{"formula": "rhombohedral LaInS2", "sg": "R-3m", "case": "-3% biaxial strain in the (0001) plane", "xc": "PET-OMat-S (machine-learned potential)", "total energy per atom referenced to zero strain [meV atom⁻¹]": 12.21, "mean in-plane stress σ_∥ (positive = tensile) [GPa]": -2.273}
{"formula": "CdZn2STe2", "sg": "C222", "case": "-2% biaxial strain in the (001) plane", "xc": "DFT-r2SCAN", "total energy per atom referenced to zero strain [meV atom⁻¹]": 5.650, "mean in-plane stress σ_∥ (positive = tensile) [GPa]": -1.878}